Crystal, Space group, Case, Functional, Computed band gap [eV], expt.
anti-CdI2-type Ti2O, -, (0001)-plane biaxial strain: -4.5%, SCAN, 0.0, -
Ga4Te3Se, P3m1, "+3% uniaxial strain along [0001], other dimensions held", vdW-DF-cx, 0.6, -
TaAlO4, Cmmm, -, LDA, 1.7, -
Co2LaBaO6, P4/mmm, "AFM, alternating (001) planes", LDA+U, 0.0, -
InKS2, R-3m, fixed AgInS2 cell, r2SCAN, 3.1, -
GeTi3O8, P-4m2, on the lattice of HfTi3O8, PBE+rVV10L, 2.0, -
1T-SnSe2, P-3m1, strained +3% in shear between [1-100] and [11-20], HSE06@PBE, 0.8, SnSe2 (P-3m1): band gap 1.03 eV (n-type)
Sn2RbPCl6, P4/mmm, (100)-plane biaxial strain: -1.2%, SCAN, 0.0, -